We ran r²SCAN on MgPd4Sn5 (C2/m) and found that its mean Bader atomic volume of magnesium is 6.2 Å^3, its mean Bader atomic volume of palladium is 21.2 Å^3 and its mean Bader atomic volume of tin is 22.7 Å^3.

When SrAg2Te2 (C2/c, No. 15) is calculated with r²SCAN+rVV10, the mean Bader atomic volume of silver is 23.2 Å^3, the mean Bader atomic volume of strontium is 20.6 Å^3 and the mean Bader atomic volume of tellurium is 42.3 Å^3.

When TaNbVW (Pmmm, No. 47) is calculated with r²SCAN, the mean Bader atomic volume of tantalum is 17.1 Å^3, the mean Bader atomic volume of niobium is 15.9 Å^3, the mean Bader atomic volume of vanadium is 12.7 Å^3 and the mean Bader atomic volume of tungsten is 20.5 Å^3.

When Y2Au4InGa3 (P-4m2, No. 115) is calculated with r²SCAN, the mean Bader atomic volume of yttrium is 16.9 Å^3, the mean Bader atomic volume of gold is 25.6 Å^3, the mean Bader atomic volume of indium is 19.5 Å^3 and the mean Bader atomic volume of gallium is 16.0 Å^3.

When RbCoC4O4 (C2/c, No. 15) is calculated with r²SCAN, the mean Bader atomic volume of rubidium is 28.3 Å^3, the mean Bader atomic volume of cobalt is 13.4 Å^3, the mean Bader atomic volume of carbon is 13.0 Å^3 and the mean Bader atomic volume of oxygen is 20.2 Å^3.

When K3Y(PO4)2 (P-3m1) is calculated with r²SCAN, the mean Bader atomic volume of potassium is 19.2 Å^3, the mean Bader atomic volume of yttrium is 12.2 Å^3, the mean Bader atomic volume of phosphorus is 2.8 Å^3 and the mean Bader atomic volume of oxygen is 16.8 Å^3.

When Na3Cr(PO4)2 (C2/m, No. 12) is calculated with r²SCAN+U, the mean Bader atomic volume of sodium is 8.2 Å^3, the mean Bader atomic volume of chromium is 7.8 Å^3, the mean Bader atomic volume of phosphorus is 2.8 Å^3 and the mean Bader atomic volume of oxygen is 14.7 Å^3.

When Ca2IrAg (P4/mmm, No. 123) is calculated with r²SCAN, the mean Bader atomic volume of calcium is 13.4 Å^3, the mean Bader atomic volume of iridium is 30.4 Å^3 and the mean Bader atomic volume of silver is 30.9 Å^3.

When YMn7O12 (Im-3, No. 204) is calculated with r²SCAN+U, the mean Bader atomic volume of yttrium is 12.3 Å^3, the mean Bader atomic volume of manganese is 8.1 Å^3 and the mean Bader atomic volume of oxygen is 11.3 Å^3.

When Ag6Ga3Al2 (R-3m, No. 166) is calculated with r²SCAN, the mean Bader atomic volume of silver is 18.5 Å^3, the mean Bader atomic volume of gallium is 16.2 Å^3 and the mean Bader atomic volume of aluminum is 12.7 Å^3.

We ran r²SCAN on BaNi2In9 (P6/mmm, No. 191) and found that its mean Bader atomic volume of barium is 31.4 Å^3, its mean Bader atomic volume of nickel is 15.6 Å^3 and its mean Bader atomic volume of indium is 25.1 Å^3.

When Ca4Mg4O(PO4)4F3 (C2, No. 5) is calculated with r²SCAN, the mean Bader atomic volume of calcium is 11.9 Å^3, the mean Bader atomic volume of magnesium is 4.5 Å^3, the mean Bader atomic volume of phosphorus is 2.8 Å^3, the mean Bader atomic volume of oxygen is 14.8 Å^3 and the mean Bader atomic volume of fluorine is 12.7 Å^3.

When CaSc2Ru (P4/mmm, No. 123) is calculated with r²SCAN, the mean Bader atomic volume of calcium is 19.5 Å^3, the mean Bader atomic volume of scandium is 20.0 Å^3 and the mean Bader atomic volume of ruthenium is 32.8 Å^3.

We ran r²SCAN on LuCrOS2 (C2/m, No. 12) and found that its mean Bader atomic volume of lutetium is 12.6 Å^3, its mean Bader atomic volume of chromium is 9.1 Å^3, its mean Bader atomic volume of oxygen is 11.7 Å^3 and its mean Bader atomic volume of sulfur is 21.6 Å^3.

We ran r²SCAN on ScPt7Si2 (I4/mmm, No. 139) and found that its mean Bader atomic volume of scandium is 9.2 Å^3, its mean Bader atomic volume of platinum is 18.8 Å^3 and its mean Bader atomic volume of silicon is 7.4 Å^3.

We ran r²SCAN on HfPt6Al (P4/mmm, No. 123) and found that its mean Bader atomic volume of hafnium is 11.2 Å^3, its mean Bader atomic volume of platinum is 17.8 Å^3 and its mean Bader atomic volume of aluminum is 5.6 Å^3.

We ran r²SCAN+rVV10 on Li2Pb3ThTe6 (C2/m, No. 12) and found that its mean Bader atomic volume of lithium is 4.5 Å^3, its mean Bader atomic volume of lead is 27.2 Å^3, its mean Bader atomic volume of thorium is 24.1 Å^3 and its mean Bader atomic volume of tellurium is 44.9 Å^3.

We ran r²SCAN on LaNbO4 (lanthanum niobate) (P2/c, No. 13) and found that its mean Bader atomic volume of lanthanum is 17.5 Å^3, its mean Bader atomic volume of niobium is 9.7 Å^3 and its mean Bader atomic volume of oxygen is 13.9 Å^3.

We ran r²SCAN on KMg(NH)(NH2) (Pnma, No. 62) and found that its mean Bader atomic volume of potassium is 20.3 Å^3, its mean Bader atomic volume of magnesium is 5.5 Å^3, its mean Bader atomic volume of nitrogen is 21.4 Å^3 and its mean Bader atomic volume of hydrogen is 5.2 Å^3.

We ran r²SCAN on Sr2CuSbS5 (Cmc21, No. 36) and found that its mean Bader atomic volume of strontium is 18.7 Å^3, its mean Bader atomic volume of copper is 15.0 Å^3, its mean Bader atomic volume of antimony is 16.9 Å^3 and its mean Bader atomic volume of sulfur is 27.7 Å^3.

When K2NpPuSe4 (P2/m) is calculated with r²SCAN+rVV10, the mean Bader atomic volume of potassium is 21.5 Å^3, the mean Bader atomic volume of neptunium is 22.3 Å^3, the mean Bader atomic volume of plutonium is 22.0 Å^3 and the mean Bader atomic volume of selenium is 38.5 Å^3.

We ran r²SCAN on Mg3Ru (Pmmn) and found that its mean Bader atomic volume of magnesium is 6.6 Å^3 and its mean Bader atomic volume of ruthenium is 48.9 Å^3.

We ran r²SCAN+rVV10 on BiPt2Se3 (P-3m1, No. 164) and found that its mean Bader atomic volume of bismuth is 24.8 Å^3, its mean Bader atomic volume of platinum is 19.8 Å^3 and its mean Bader atomic volume of selenium is 22.6 Å^3.

We ran r²SCAN on ZrAuGe (Pnma, No. 62) and found that its mean Bader atomic volume of zirconium is 15.1 Å^3, its mean Bader atomic volume of gold is 21.8 Å^3 and its mean Bader atomic volume of germanium is 17.7 Å^3.